Computed values

TASK predicts that an N vacancy in the near-interface region of Si₃N₄ on polar-face Al₀.₂₅Ga₀.₇₅N (5.8 Å into the Al₀.₂₅Ga₀.₇₅N from interface 2 (N-face (0001̄) Al₀.₂₅Ga₀.₇₅N against Si₃N₄), site bonded to 2 Al + 2 Ga) (remark: one site in one model; the same calculation in HSE06 missed its lab check) has a disproportionation energy U_eff for 2 D^q → D^(q+1) + D^(q−1), q = +2 of -0.03 eV and a disproportionation energy U_eff for 2 D^q → D^(q+1) + D^(q−1), q = +1 of 2.96 eV.
TASK predicts that an O vacancy near the interface of SiO2 on the polar faces of 4H-SiC (5.3 Å into the amorphous SiO2 from interface 2, the C face, (000-1), of 4H-SiC against SiO2, at a site bonded to 2 Si) (remark: one site in one model; the same calculation in HSE06 missed its lab check) has a disproportionation energy U_eff for 2 D^q → D^(q+1) + D^(q−1), q = +1 of -1.84 eV.
HISS predicts that H interstitial near the m-HfO₂(001)/a-SiO₂ interface (depth of 3.4 Å in amorphous SiO₂ from interface 2, 1 O neighbor(s) in charge state +1, 1 Si neighbor(s) in charge state -1) (remark: one site in one model; its depth differs with its charge; the same calculation in HSE06 missed its lab check) has a disproportionation energy U_eff for 2 D^q → D^(q+1) + D^(q−1), q = 0 of -2.86 eV.
HISS predicts that O_i in amorphous InGaZnO₄ with a low mass density of 5.24 g/cm³ (at a site where it rests at charge 0 as a peroxide ion, with O bonded to Ga at 1.93 Å, In at 2.14 Å, and O bonded to In at 2.24 Å, Zn at 2.31 Å, In at 2.31 Å) (remark: a learned potential made the glass; not checked against measurements, and a related check on crystals missed; a single hole may be bound too weakly; one site in one model) has a defect correlation energy U_eff of -0.48 eV.
HISS predicts that an O vacancy near the interface in ZrO₂/SiO₂/Si(001) (site bound to 2 Si in amorphous SiO₂, 2.2 Å from interface 1, where SiO₂ meets the upper (001) face of silicon) (remark: one site in one model; not converged with the cell's size; the same calculation in HSE06 missed its lab check) has a disproportionation energy U_eff for 2 D^q → D^(q+1) + D^(q−1), q = +1 of -0.28 eV.
HSE06 predicts that interstitial H near the interface of amorphous HfO2 on amorphous InGaZnO4 (1.9 Å into the amorphous InGaZnO4 from interface 1, bonded to 1 O at charge +1, bonded to 1 O at charge -1) (remark: one site in one model; the H stays a proton, with its electrons on the stack's own atoms; a charge may be bound only by the small cell; its depth differs with its charge; this method missed its lab check) has a disproportionation energy U_eff for 2 D^q → D^(q+1) + D^(q−1), q = 0 of -0.68 eV.
HISS gives a Si dangling bond (backed by three Si, a model of the Pb1 centre) near the interface of N-containing SiO₂ on Si(001) (0.6 Å deep in Si, measured from interface 2) (remark: one site in one model; the same calculation in HSE06 failed its lab check) a disproportionation energy U_eff for 2 D^q → D^(q+1) + D^(q−1), q = 0 of 1.26 eV.
r2SCAN predicts that dangling bond on a silicon atom with two nitrogen and one oxygen nearest neighbors, in the vicinity of the Si₄O₅N₂/Si(001) interface (1.9 Å into the a-Si₄O₅N₂ from interface 1) (remark: one site in one model; the same calculation in HSE06 missed its lab check) has a disproportionation energy U_eff for 2 D^q → D^(q+1) + D^(q−1), q = 0 of 0.67 eV.
TASK predicts that interstitial O near the interface of amorphous Al2O3 on amorphous InGaZnO4 (3.9 Å into the amorphous InGaZnO4 from interface 1, bonded to 1 Ga + 2 O at charge +2, bonded to 1 Ga + 2 In at charge -2) (remark: one site in one model; the same calculation in HSE06 missed its lab check) has a disproportionation energy U_eff for 2 D^q → D^(q+1) + D^(q−1), q = -1 of 0.05 eV.
HSE06 predicts that molecular O₂ at an interstitial site in a-In-Zn-O (In:Zn atomic ratio 5:1) (at a site beside a void where it rests at charge 0 as a triplet O2 molecule, with O bonded to In at 2.65 Å, and O bonded to In at 2.54 Å) (remark: a learned potential made the glass; not checked against measurements, and a related check on crystals missed; one site in one model) has a defect correlation energy U_eff of 1.09 eV.
TASK gives interstitial H near the interface of HfO2 on In-terminated InP(001) (0.1 Å into the amorphous HfO2 from interface 2, the lower cation-terminated (001) face of InP against HfO2, bonded to 1 O at charge +1, bonded to 1 O at charge -1) (remark: one site in one model; includes a wider rearrangement of the stack; the H stays a proton, with its electrons on the stack's own atoms; the same calculation in HSE06 missed its lab check) a disproportionation energy U_eff for 2 D^q → D^(q+1) + D^(q−1), q = 0 of -1.01 eV.
HISS gives self-trapped holes (a peroxide at charge +2) in amorphous In-Ga-Zn oxide (In:Ga:Zn = 10:1:1) (on atoms within a few Å of an O site at the top of the valence band, originally bonded to Ga at 1.89 Å, In at 2.10 Å, In at 2.25 Å, In at 2.38 Å) (remark: a learned potential made the glass; not checked against measurements, and a related check on crystals missed; a single hole may be bound too weakly; one site in one model; includes a lasting rearrangement of the glass) a defect correlation energy U_eff of -0.87 eV.
HSE06 gives a peroxide O-O dimer (self-trapped holes, defect charge +2) in amorphous In-Ga-O (2:1 In:Ga) (on atoms at most a few Å from an O site at the VB maximum, starting bond distances to Ga/In/In = 1.94/2.14/2.14 Å) (remark: a learned potential made the glass; not checked against measurements, and a related check on crystals missed; a single hole may be bound too weakly; one site in one model) a defect correlation energy U_eff of -0.83 eV.
TASK predicts that V_N near the Si₂N₂O/Si(001) interface (1.7 Å from interface 2 in a-Si₂N₂O, coordinated by 3 Si) (remark: one site in one model; a nearby site is lower; a lower state of another sort isn't counted; the same calculation in HSE06 missed its lab check) has a disproportionation energy U_eff for 2 D^q → D^(q+1) + D^(q−1), q = 0 of 0.87 eV.
HSE06 (relaxed in HSE06) gives substitutional N on the O site in amorphous In-Zn-O (In:Zn = 1:3) (at an O site with original bond lengths of 1.98, 2.03 and 2.04 Å (Zn–O) and 2.06 Å (In–O)) (remark: a learned potential made the glass; not checked against measurements, and a related check on crystals missed; one site in one model) a defect correlation energy U_eff of -0.09 eV.
r2SCAN gives interstitial O in amorphous In-Ga-Zn oxide (In:Ga:Zn = 1:3:2) (at a site where it rests at charge 0 as a peroxide ion, with O bonded to Zn at 1.98 Å, Zn at 2.07 Å, and O bonded to Ga at 1.85 Å, Ga at 2.13 Å) (remark: a learned potential made the glass; not checked against measurements, and a related check on crystals missed; a single hole may be bound too weakly; one site in one model; includes a lasting rearrangement of the glass) a defect correlation energy U_eff of 0.15 eV.
r2SCAN+rVV10 predicts that V_O near the a-SiO₂/1L-MoS₂ interface (1.8 Å from interface 1 in a-SiO₂, coordinated by 2 Si) (remark: one site in one model; includes a wider rearrangement of the stack; not converged with the cell's size; the same calculation in HSE06 missed its lab check) has a disproportionation energy U_eff for 2 D^q → D^(q+1) + D^(q−1), q = +1 of -1.50 eV.
HSE06 predicts that N on O's site in amorphous Ga2O3 (at an O site originally bonded to Ga at 1.84 Å, Ga at 1.84 Å, Ga at 1.91 Å) (remark: a learned potential made the glass; not checked against measurements, and a related check on crystals missed; a single hole may be bound too weakly; one site in one model; may include the glass's own relaxation) has a defect correlation energy U_eff of 0.83 eV.
r2SCAN gives extra O atom at an interstitial site near the amorphous SiO₂/amorphous InGaZnO₄ interface (1.1 Å from interface 2 in a-InGaZnO₄, bonded to 3 In for q = +2 and to 1 Ga + 2 Zn for q = -2) (remark: one site in one model; the defect moves or rebonds away from this site; the same calculation in HSE06 missed its lab check) a disproportionation energy U_eff for 2 D^q → D^(q+1) + D^(q−1), q = 0 of 0.79 eV.
r2SCAN gives O-vacancy defect near the interface of an amorphous HfO₂ film on amorphous In₃GaZn₂O₈ (at a depth of 6.6 Å in amorphous In₃GaZn₂O₈ from interface 2, with 1 Ga, 1 In and 1 Zn nearest neighbors) (remark: one site in one model; the defect moves or rebonds away from this site; a nearby site is lower; a lower state of another sort isn't counted; not converged with the cell's size; a lower structure may be missing; the same calculation in HSE06 missed its lab check) a disproportionation energy U_eff for 2 D^q → D^(q+1) + D^(q−1), q = +1 of -0.72 eV.
HISS predicts that an interstitial O₂ molecule in 1:1:4 amorphous In-Ga-Zn oxide (ratio In:Ga:Zn) (void-edge site that at charge 0 holds triplet O₂ bound end-on to Zn, O–Zn = 2.44 Å, distal O not bonded to a metal) (remark: a learned potential made the glass; not checked against measurements, and a related check on crystals missed; one site in one model) has a defect correlation energy U_eff of 0.72 eV.
TASK gives O-vacancy defect near the interface of an amorphous Al₂O₃ film on amorphous SiO₂ (3.0 Å from interface 2 in a-SiO₂, coordinated by 2 Si) (remark: one site in one model; not converged with the cell's size; the same calculation in HSE06 missed its lab check) a disproportionation energy U_eff for 2 D^q → D^(q+1) + D^(q−1), q = +1 of -0.54 eV.
DD-PBE0 gives oxygen interstitial (O_i) in a-In-Ga-Zn-O with In:Ga:Zn = 2:1:2 (at a site where it rests at charge 0 as a peroxide ion, with O bonded to Ga at 1.93 Å, In at 2.32 Å, In at 2.50 Å, and O bonded to Ga at 1.99 Å, Zn at 2.05 Å) (remark: a learned potential made the glass; not checked against measurements, and a related check on crystals missed; a single hole may be bound too weakly; one site in one model; includes a lasting rearrangement of the glass) a defect correlation energy U_eff of -0.87 eV.
HISS predicts that the nitrogen-on-oxygen substitutional defect in amorphous indium-gallium-zinc oxide (In:Ga:Zn molar ratio of 3:1:1) (O site originally coordinated by three In atoms at 2.06, 2.06 and 2.17 Å) (remark: a learned potential made the glass; not checked against measurements, and a related check on crystals missed; a single hole may be bound too weakly; one site in one model) has a defect correlation energy U_eff of 0.42 eV.
HISS gives interstitial H near the interface of SiO₂ with GaN of either polarity (SiO₂ side of interface 2 between N-polar GaN(0001̄) and amorphous SiO₂, depth 0.1 Å, coordinated by 1 N in the +1 charge state and 1 Si in the -1 state) (remark: one site in one model; the H stays a proton, with its electrons on the stack's own atoms; the same calculation in HSE06 missed its lab check) a disproportionation energy U_eff for 2 D^q → D^(q+1) + D^(q−1), q = 0 of -1.37 eV.
HSE06 (relaxed in HSE06) predicts that substitutional N on the O site in amorphous Ga-Zn-O (Ga:Zn = 5:1) (O site originally coordinated by three Ga atoms at 1.81, 1.87 and 1.96 Å) (remark: a learned potential made the glass; not checked against measurements, and a related check on crystals missed; one site in one model) has a defect correlation energy U_eff of -0.02 eV.
HSE06 predicts that the nitrogen-on-oxygen substitutional defect in amorphous indium-gallium-zinc oxide (In:Ga:Zn molar ratio of 1:1:2) (where the host O atom was bonded to Zn at 1.93, 2.01 and 2.11 Å and to In at 2.08 Å) (remark: a learned potential made the glass; not checked against measurements, and a related check on crystals missed; a single hole may be bound too weakly; one site in one model) has a defect correlation energy U_eff of 0.14 eV.
HISS predicts that As on Ga's site near the interface of Al2O3 on As-terminated In0.5Ga0.5As(001) (8.4 Å into the In0.5Ga0.5As from interface 2, the lower As-terminated (001) face of In0.5Ga0.5As against Al2O3, at a site bonded to 4 As) (remark: one site in one model; the same calculation in HSE06 missed its lab check) has a disproportionation energy U_eff for 2 D^q → D^(q+1) + D^(q−1), q = +1 of 0.30 eV.
r2SCAN gives O-vacancy defect near the interface of an amorphous ZrO₂ film on amorphous Al₂O₃ (5.6 Å from interface 2 in a-ZrO₂, coordinated by 3 Zr) (remark: one site in one model; a nearby site is lower; a lower state of another sort isn't counted; the defect moves or rebonds away from this site; includes a wider rearrangement of the stack; not converged with the cell's size; a lower structure may be missing; the same calculation in HSE06 missed its lab check) a disproportionation energy U_eff for 2 D^q → D^(q+1) + D^(q−1), q = +1 of 0.76 eV.
DD-PBE0 predicts that O interstitial in amorphous In-Ga-O (In:Ga = 1:2) (site whose q = 0 relaxed structure is a peroxide, cation distances 1.97 Å (Ga) and 1.99 Å (Ga) for one O, 2.13 Å (Ga) and 2.23 Å (In) for the other) (remark: a learned potential made the glass; not checked against measurements, and a related check on crystals missed; a single hole may be bound too weakly; one site in one model) has a defect correlation energy U_eff of -1.07 eV.
HISS gives molecular O₂ at an interstitial site in a-In-Ga-O (In:Ga atomic ratio 1:1) (at a site beside a void where it rests at charge 0 as a triplet O2 molecule, with O bonded to In at 2.43 Å, and O bonded to In at 2.42 Å) (remark: a learned potential made the glass; not checked against measurements, and a related check on crystals missed; one site in one model) a defect correlation energy U_eff of 0.90 eV.
DD-PBE0 predicts that the nitrogen-on-oxygen substitutional defect in amorphous indium-gallium-zinc oxide (In:Ga:Zn molar ratio of 4:1:1) (O site originally coordinated by three In atoms at 2.04, 2.09 and 2.12 Å) (remark: a learned potential made the glass; not checked against measurements, and a related check on crystals missed; a single hole may be bound too weakly; one site in one model) has a defect correlation energy U_eff of 0.52 eV.